Compound & Case & Method & Remark & Result \\
\hline
amorphous InGaZnO4 with 6.9 OH groups/nm² & N atom (in C8H23N2Si; bonded to H, 2 C and Si; donating an H bond to O) of reacted SiH2(NEt2)2 (turned into C8H23N2Si (with H from the slab, on Ga and O)), adsorbate coverage of 0.43 per nm² & PBEsol ΔSCF on r2SCAN+rVV10 geometries & not checked against measurements; one small patch, and a learned potential made the glass; the surface is metastable, as it has a lower form; other products may be lower & core-level N 1s binding-energy shift (relative to N bonded to 2 C and Si in gaseous SiH2(NEt2)2) 0.76 eV \\
hydroxylated anatase TiO2(001) surface (4.7 terminal OH/nm²) & N atom (bonded to 2 H and C, and to Ti of the surface) of intact adsorbed aniline, adsorbate coverage of 0.78 per nm² & HSE06 ΔSCF on r2SCAN+rVV10 geometries & not checked against measurements; the real surface's full reconstruction is left out & core-level N 1s binding-energy shift (relative to N bonded to 2 H and C in gaseous aniline) 0.48 eV \\